Computed values

At the LAK on r2SCAN geometries level, an O atom (neighbours Zn at 1.95 Å (which has 4 O), Zn at 2.07 Å (3 O), In at 2.24 Å (5 O), In at 2.30 Å (6 O); 2.66 Å from the defect) at an O vacancy with one H 2.7 Å away (charge 0; as H on metal; the missing O was bonded to 1 In and 3 Zn; the metals nearest to the vacant site are Zn at 1.9 Å, Zn at 2.0 Å, In at 2.2 Å, Zn at 2.2 Å and Zn at 3.1 Å) in a-InGaZnO (In:Ga:Zn = 5:1:6) (remark: not checked against measurements; a learned potential made the glass; it may ionize in a larger cell; this form is never the stable one in HSE06) shows a ¹⁷O isotropic hyperfine coupling constant of -43.3 MHz, a smallest-magnitude principal value of the ¹⁷O hyperfine tensor of -37.8 MHz, an oxygen-17 principal hyperfine parameter A of intermediate magnitude of -38.4 MHz and an oxygen-17 principal hyperfine parameter A of largest magnitude of -53.6 MHz. According to HSE06 ΔSCF on r2SCAN geometries, an O atom (neighbours Ga at 1.82 Å (which has 4 O), Ga at 1.82 Å (4 O), Zn at 2.15 Å (5 O); 2.85 Å from the defect) at interstitial H (charge -1; as H on metal; nearest metals In at 1.8 Å, In at 2.1 Å, Ga at 2.7 Å, Ga at 2.8 Å and In at 3.2 Å) in a-InGaZnO (In:Ga:Zn = 2:3:1) (remark: not checked against measurements; a learned potential made the glass; the structure isn't a minimum in HSE06; usually not the lowest form at this charge; includes a lasting rearrangement of the glass; without the cell's charged background, about 0.2 eV higher per unit of positive charge) has a core-electron binding energy shift ΔCEBE of O 1s from the O mean in the defect-free film of 0.11 eV. According to HSE06-D3(BJ)//r2SCAN+rVV10, the reaction Ga* + Cl* + H2(g) → GaH* + HCl(g) at a top Ga atom (originally bonded to 3 N and 2 Cl) on GaN(0001):Cl (3 Cl per 4 top Ga) (1.05 nm² supercell) (remark: not checked against measurements; the polar slab has an unscreened field) has a ΔE_rxn for the ligand-uptake step of 0.87 eV. At the LAK on r2SCAN geometries level, an In atom (bonded to 5 O; to 6 O without the defect; 2.60 Å from the defect) at an O vacancy (charge 0; the missing O was bonded to 3 In and 1 Ga; nearest metals Ga at 1.6 Å, In at 1.8 Å, In at 2.6 Å, In at 2.7 Å and Ga at 3.2 Å) in a-InGaZnO (In:Ga:Zn = 1:4:1) (remark: such values missed their lab check, which had only other elements; a learned potential made the glass) shows a C_Q (e²qQ/h) of ¹¹⁵In of 201 MHz. At the r2SCAN+rVV10 level, the etch step (*N)SiCl3 + HCl(g) → *NH + SiCl4(g) (HCl breaking the last Si-N back bond; once the site has reacted with 2 HCl) on Cl/NH-terminated β-Si3N4(0001) (6.0 Cl/nm², 6.0 NH/nm²) (cell area 1.50 nm²) (remark: includes the strain of a crowded layer) shows a change in the slab's outward dipole per simulation cell on going from the unreacted surface to the saddle point of -0.06 e Å and a Δμ per cell along the outward normal (final minus initial surface, any gaseous product removed) of 0.19 e Å. At the RPBE//rev-vdW-DF2 level, CHCOH adsorbed on Al/Cu-terminated η2-CuAl(001) (axes b < c < a) (remark: the same calculation in rev-vdW-DF2 missed its lab check on binding energies) shows a ΔG_ads (harmonic approximation, 200 °C, 10 Pa) of -0.72 eV, a ΔG_ads (harmonic approximation, 300 °C, 10 Pa) of -0.45 eV and a ΔG_ads (harmonic approximation, 400 °C, 10 Pa) of -0.18 eV. According to ωB97X-D3(BJ), the transition state of the gas-phase protolysis Ru(acac)3 + HCl → Ru(acac)2Cl + Hacac (doublet path; Hacac: acetylacetone (enol), acac: acetylacetonate) has an interatomic distance R(Ru-O) of the cleaving bond of 2.10 Å, a Mayer bond order for the Ru-O bond being cleaved of 0.58, an interatomic distance R(H-Cl) of the cleaving bond of 1.78 Å, a Mayer bond order for the H-Cl bond being cleaved of 0.31, a Ru-Cl distance (forming bond) of 2.94 Å and a Mayer bond order of the forming Ru-Cl bond of 0.38. At the r2SCAN+rVV10 level, a loss peak (mostly the O-H stretch of OH bonded to Hf; the higher in wavenumber of 2 such) in the infrared difference spectrum (after less before, reacting groups only, field normal to the surface, 20 cm-1 line width) of the step O-H* + O-Hf(OH)3* → (O)2Hf(OH)2* + H2O (earlier: HfCl4 binds at O-H and loses Cl as HCl, then H2O replaces the grafted group's Cl with OH, releasing HCl (three times)) on hydroxylated α-Al2O3(0001) slab bearing 15.3 bridging OH per square nanometer of surface (1.4 nm² surface cell) (remark: not checked against measurements; the product may have lower forms) shows an IR intensity loss per cell (equivalent single line of the same peak height) of 22 km/mol. At the HSE06-D3(BJ)//r2SCAN+rVV10 level, the reaction Si-H* + W(NtBu)2(NMe2)2 → Si-NMe2* + WH(NtBu)2(NMe2) (ligand's swap with surface hydrogen) on Si(100)-(2×1), with one H on each dimer atom (1.18 nm² cell) (remark: not checked against measurements) shows an energy of adsorption of the unreacted species (exothermic taken as negative) of -0.94 eV, an E_rxn (non-interacting reactants to non-interacting products) of 0.06 eV, a relative energy of the adsorbed product state before desorption (separated reactants = 0) of -0.71 eV and a desorption energy E_des of the gaseous product of 0.77 eV. According to DFT-r2SCAN, the N(O)-N(O) associate in MgO (magnesia) (most stable geometry for each charge state) (remark: the supercell may bias an open shell's anisotropy; not checked against measurements) has an algebraically smallest eigenvalue of P_ij, the elastic dipole tensor, in the +3 charge state with E_F at the valence-band edge (positive if the crystal expands) of 20.8 eV, an intermediate principal component of the defect elastic dipole in charge state +3, Fermi energy at the valence-band maximum, positive for a defect that expands the host of 21.0 eV and a highest elastic dipole principal value for the defect with charge +3, Fermi level at the top of the valence band (expansion positive) of 27.8 eV. At the PBEsol on r2SCAN geometries level, a recoiling Al atom in AlAs (F-43m) (bonded to 4 As, 144-atom cell at 0 K, kicked along [-1 -0.72 0.65], 11° from pointing at a bonded neighbour, on a line that passes 0.5 Å from the As atom 2.4 Å ahead, one trajectory after a recoil of 22.6 eV) (remark: not checked against measurements) shows a highest potential energy of any trajectory frame, referenced to the ideal crystal of 15.92 eV. At the DFT-r2SCAN level, an O atom (bonded to 2 Ga and 2 Zn; to 1 Ga and 2 Zn without the defect; 1.67 Å from the defect) at an O vacancy holding one H (charge +1; as H on metal; the missing O was bonded to 2 Ga and 1 Zn; nearest metals Ga at 1.6 Å, Ga at 2.0 Å, Zn at 2.5 Å, Zn at 3.1 Å and Zn at 3.3 Å) in amorphous Ga-Zn mixed oxide with a molar Ga-to-Zn ratio of 1:1 (remark: not checked against measurements; a learned potential made the glass; without the cell's charged background, about 0.2 eV higher per unit of positive charge; with the core hole its sign may differ) shows an initial-state chemical shift of the O 1s binding energy from its mean in the defect-free film of 0.88 eV and an initial-state O 1s core-level binding energy shift relative to the same atom in the defect-free structure of 1.20 eV. According to r2SCAN with half a core hole, an O atom (neighbours Ga at 1.92 Å (which has 3 O), In at 2.19 Å (6 O), In at 2.21 Å (5 O), In at 2.42 Å (6 O); 2.7 Å from the defect) at an O vacancy (charge 0; the missing O was bonded to 2 In and 2 Ga; nearest metals Ga at 1.6 Å, Ga at 1.7 Å, In at 2.6 Å, In at 2.8 Å and Ga at 3.4 Å) in amorphous In-Ga oxide (In:Ga = 2:1) (1 eV broadening, energy scale calibrated to ZnO's measured peak) (remark: not checked against measurements; a learned potential made the glass; includes a lasting rearrangement of the glass) has a σ_peak (O K-edge absorption, 1st of 4 peaks) of 1.19 Mb, a σ_peak (O K-edge, 2nd of 4 peaks) of 0.71 Mb, a photoabsorption cross-section σ at the 3rd of 4 O K-edge peaks of 0.67 Mb and a σ_abs at the 4th of 4 O K-edge maxima of 0.46 Mb. At the harmonic transition-state theory on RPBE//rev-vdW-DF2 level, the reaction RuH2(PF3)4* → RuH2(PF3)3* + PF3* on Al-terminated RuAl(100) precovered with 14.9 Al per nm² (1.61 nm² cell) (remark: the layer is metastable; may be too fast, as any rise to the separated fragments isn't counted) shows a reactive sticking coefficient at 300 °C (log10) of -13.9. According to r2SCAN on HSE06 geometries, a substitutional vanadium atom in cubic diamond (carbon) (charge -1, spin 1, about Td symmetry, nucleus: C with 4 C at 1.49 to 1.56 Å, 2.57 Å from the atom with the most spin, mean of 12 alike) (remark: in a test radical the isotropic part was over 25% off the all-electron value) has an A_iso(¹³C) of 21.6 MHz and a dipolar ¹³C hyperfine coupling constant T (A∥ = a_iso + 2T) of 1.36 MHz. At the r2SCAN+rVV10 on rescaled r2SCAN geometries level, O bound to the N vacancy in NbN (niobium mononitride) (P-6m2) (O coordinated by 6 Nb and 2 N, vacancy formation energy included, O from H2O releasing H2, removed N referenced to elemental N) (remark: not checked against measurements) shows an E_sol (no ZPE) of 1.13 eV and a dissolution energy with r2SCAN zero-point correction of 0.91 eV. At the r2SCAN ΔSCF on r2SCAN+rVV10 geometries level, a surface Co atom (bonded to 9 Co, and to Ru of the adsorbate; level with the adsorbate-free surface's top heavy atom; one of 3 alike) beside intact adsorbed RuCp2 on pristine Co(0001) (θ = 1.19 nm⁻²) (remark: its lab check passed, but had no case like this; partly dissociated, with a bond stretched by over 18%; at best metastable, as a reacted form is lower; about the mean of a spin-split line) shows a binding energy offset of the cobalt 2p3/2 photoemission peak from the substrate's own peak of 0.02 eV, an initial-state term of ΔE_B(Co 2p3/2) relative to the substrate line of 0.06 eV and a final-state contribution to the Co 2p3/2 core-level shift relative to the substrate peak of -0.04 eV. According to RPBE on r2SCAN geometries, vacancy-mediated migration of tantalum in W (tungsten) (Pm-3n) (occupying the W lattice site, associated with a missing W atom) (remark: the same calculation in r2SCAN missed its lab check on differences between solutes) has a diffusion activation energy at the equilibrium vacancy concentration of 6.40 eV and an activation energy of diffusion at a fixed vacancy concentration of 2.93 eV. According to rev-vdW-DF2, gaseous TiC17H35NO5, the monomer of Ti2(C8H14NO2)2(OiPr)6 (C8H14NO2 has SMILES COCCN=C(C)C=C(C)[O-]) (from the crystal with space group P-1, 1 formula unit per primitive cell, hypothetical packing copied from the Zr analogue) has a dipole moment of 0.81 D and a lowest harmonic wavenumber of 11 cm-1. According to r2SCAN+rVV10//rev-vdW-DF2, the reaction SiH3CH3* → CH3* + SiH3* on Si-terminated MnP-type RhSi(011) (axes b < a < c) precovered with 8.8 CH3 per nm² (supercell area of 1.58 nm²) (remark: the same calculation in rev-vdW-DF2 missed its lab check on clean surfaces' barriers; the layer has a lower arrangement that the search missed; counts from the reactant's rearranged layer; the top may be too high, as its layer is in a higher form than the reactant's; the search may have missed a lower arrangement of the layer; only an estimate, as no saddle converged; it binds differently on the clean surface) has a TS energy shift, covered minus clean surface, gas-referenced of 1.87 eV. According to r2SCAN on r2SCAN+rVV10 geometries, a surface O atom (bonded to 2 Si, and to Hf of the adsorbate; 0.5 Å below the adsorbate-free surface's top heavy atom) beside intact adsorbed HfCp(NMe2)3 on amorphous SiO2 with 4.1 F per nm² (coverage 0.69 per nm²) (remark: one small patch, and a learned potential made the glass; the surface is metastable, as it has a lower form) has a ground-state Bader charge of O of -1.59 e and a Bader charge of O with the core hole (hole charge included) of -0.93 e. According to PBEsol ΔSCF on r2SCAN+rVV10 geometries, a surface Hf atom (bonded to 6 O, and to S of the adsorbate; 1.1 Å below the adsorbate-free surface's top heavy atom) beside intact adsorbed EtSH on hydroxylated (001) surface of monoclinic HfO2 with 7.6 bridging OH groups per nm² (θ = 0.95 nm⁻²) (remark: its lab check passed, but had no case like this; less sure for a transition metal in a compound) has a binding energy offset of the hafnium 4f7/2 photoemission peak from the substrate's own peak of -0.05 eV. According to DFT-HSE06, a Si atom (bonded to 2 O at 1.64 to 1.66 Å, 1 C at 2.00 Å and 1 Si at 2.53 Å; 1.4 Å from the defect's centre; 1.3 Å into the amorphous SiO2 from the interface at the C face (000-1) of 4H-SiC) at an O vacancy (charge 0; 1.5 Å into the amorphous SiO2 from the interface at the C face (000-1) of 4H-SiC) in a stack of 4H-SiC substrate with its polar faces covered by nitrided SiO2 (remark: one small model of the interface) has a ground-state IAO charge of Si of 1.20 e. According to DD-PBE0, oxygen vacancy in amorphous In–Ga–Zn–O (In:Ga:Zn = 10:1:1) (site-averaged) (remark: a learned potential made the glass; not checked against measurements; leaves out sites that trap nothing, so probably too deep for the whole film; some of its traps are shallow in r2SCAN, and may ionise in a larger cell) has a (+2/0) charge transition level below the CBM of -0.31 eV. According to DFT-r2SCAN, monoclinic (P21/c) HfO2 with Tm on 12.5% of the cation sites and compensating vacancies on 3.12% of the O sites (stress-free, one quasi-random Hf28Tm4O62 cell) (remark: not checked against measurements) has a ΔE vs. Pca2_1 of -37.3 meV per formula unit. At the DFT-PBEsol level, tetragonal Hf0.5Zr0.5O2:Al,Ta (P42/nmc, 6.25% Al and 6.25% Ta relative to all cations) (in-plane lattice fixed to the polar phase's (001) plane at -2% biaxial strain, most stable orientation of this phase, one Hf14Zr14Al2Ta2O64 special quasirandom structure) (remark: the same calculation in r2SCAN+rVV10 missed its lab check; the tetragonal cell is distorted, and is tetragonal only on average) shows a ΔE vs. polar Pca21 film of 12.9 meV per formula unit. At the RPBE on r2SCAN geometries level, the point defect Co(Al) in Al3 Ru2 (I4/mmm) (most stable of the symmetry-inequivalent sites, chemical-potential limits from the pure elements or the onset of spontaneous vacancies, other compounds neglected) (remark: not checked against measurements) shows a dissolution energy of Co from bulk Co (Ru-rich) of 0.68 eV and a dissolution energy of Co from bulk Co (Al-rich) of 1.80 eV. At the CCSD(T)//ωB97X-D3(BJ) level, the gas-phase dissociative electron attachment e⁻ + InMe(NHtBu) → In(NHtBu)⁻ + CH3 (remark: not checked against measurements) shows a thermodynamic threshold (T = 0 K) of 0.65 eV. According to HSE06 ΔSCF, a Ga atom (bonded to 3 N at 1.86 to 1.91 Å; 1.3 Å from the defect's centre; 1.0 Å into the GaN from the interface at the Ga face (0001) of GaN) at a Ga dangling bond (backed by three N) with added Cl (charge +2; 0.1 Å into the amorphous SiO2 from the interface at the Ga face (0001) of GaN) in a stack of SiO2/GaN structure with polar interfaces (remark: atoms' shifts narrowly missed their lab check; one small model of the interface; the passivant doesn't stay bonded at the defect; the defect has rebonded away from its first site) has a Ga 2p XPS chemical shift relative to the average binding energy inside defect-free GaN of 1.81 eV. According to r2SCAN-D4//ωB97X-D3(BJ), the gas-phase dissociative electron attachment e⁻ + Nb(iPr)Cl4 → Nb(iPr)Cl3 + Cl⁻ (remark: not checked against measurements) has a thermodynamic threshold (T = 0 K) of -0.22 eV. At the harmonic transition-state theory on rev-vdW-DF2 level, the reaction Ru(cymene)(chd)* → Ru(cyclo[C(CH(CH2)(CH3))CHCHC(CH3)CHCH])(chd)* + H* on Ru(10-15) precovered with 5.9 O per nm² (1.69 nm² cell, chd: 1,3-cyclohexadiene, cymene: p-cymene) (remark: this method missed its lab check on clean surfaces' barriers; the layer rearranges into a higher form than its reference, and a lower one may exist; an adsorbate's ring lies on the surface, and has nearly left its metal; an adsorbed state may be short-lived; it may split as it lands; the search may have missed a lower arrangement of the layer; may be too fast, as any rise to the separated fragments isn't counted) shows a log10 k_fwd (s⁻¹) at 200 °C of 7.5, a log10 k_fwd (s⁻¹) at 300 °C of 8.3 and a log10 k_fwd (s⁻¹) at 400 °C of 8.9. At the DFT-r2SCAN level, an O atom (bonded to 2 In and 2 Zn; 2.65 Å from the defect) at an O vacancy with one H 3.6 Å away (charge -1; as H on metal; the missing O was bonded to 2 In and 2 Zn; the metals nearest to the vacant site are In at 1.8 Å, In at 2.1 Å, Zn at 2.3 Å, Zn at 2.4 Å and In at 3.5 Å) in a-InGaZnO (In:Ga:Zn = 1:1:4) (remark: such values missed their lab check; a learned potential made the glass; it may ionize in a larger cell; metals trap two of the electrons, and in HSE06 such forms are almost never as stable as charge +1) shows a ¹⁷O quadrupolar coupling constant C_Q of -1.56 MHz and an electric-field-gradient (EFG) asymmetry η of 0.78.